According to r2SCAN meta-GGA, trigonal ordered Hf<sub>0.5</sub>Zr<sub>1.5</sub>BiP (space group P3m1) has a bulk modulus of 114 GPa.